Calculated properties

| crystal | space group | functional | result |
|---|---|---|---|
| WGe₂ | I4/mmm | DFT (r2SCAN) | ε_2 at 0.5 eV excluding the intraband (Drude) term 2.4; ε_2 at 0.75 eV excluding the intraband (Drude) term 2.7; ε_2 at 1 eV excluding the intraband (Drude) term 3.0; ε_2 at 1.25 eV excluding the intraband (Drude) term 5.0; ε_2 at 1.5 eV excluding the intraband (Drude) term 8.2; ε_2 at 2 eV excluding the intraband (Drude) term 31 |
| Sr₈P₅Cl | I4̄ | r2SCAN+rVV10 | average electron effective mass 0.58 m_e |